Simulation summary

Formula & Symmetry & Case & Theory & Atomic volume [Å^3/atom] \\
\hline
trigonal lead germanide (PbGe$_{15}$) & P3m1, #156 & - & PBEsol & 23.8 \\
tetragonal potassium magnesium phosphide (KMgP) & P4/nmm, #129 & -4.5% biaxial strain in the (110) plane & PET-OMat-S+D3(BJ) (machine-learned potential) & 22.3 \\
monoclinic Fe-Cd compound FeCd$_{13}$ & C2/m, #12 & - & PBEsol & 19.9 \\
Bi3SbTe6 & R3m & +1% biaxial strain in the (0001) plane & PBE+D3(BJ) & 33.4 \\